## monoclinic HfO2, scandium-on-hafnium substitution paired with a tungsten-on-hafnium substitution (Sc_Hf–W_Hf), charge +2, spin 1/2, about C1 symmetry, nucleus: O with 3 Hf at 2.03 to 2.16 Å, 2.75 Å from the atom with the most spin
r2SCAN on HSE06 geometries results
remark: in a test radical the isotropic part was over 25% off the all-electron value
isotropic ¹⁷O hyperfine coupling a: -13.1 MHz
axial ¹⁷O hyperfine coupling b (A∥ = a + 2b): -13.5 MHz